{"formula": "cubic Fr2TeCl6", "sg": "Fm-3m", "xc": "LAK", "directional harmonic mean hole mass ⟨1/mh*⟩⁻¹ [m₀]": 2.157, "50th-percentile optical transition energy [eV]": 7.332}
{"formula": "tetragonal Ge2ZrSnO6", "sg": "P4/mmm", "xc": "LAK", "directional harmonic mean hole mass ⟨1/mh*⟩⁻¹ [m₀]": 1.645}
{"formula": "CsCl-type CsBr", "case": "-2.4% biaxial strain in (110), no Poisson relaxation", "xc": "r2SCAN", "remark": "doubtful", "directional harmonic mean hole mass ⟨1/mh*⟩⁻¹ [m₀]": 1.191}
{"formula": "triclinic C7H10O5", "sg": "P1", "xc": "LDA", "remark": "doubtful", "directional harmonic mean hole mass ⟨1/mh*⟩⁻¹ [m₀]": 6.189}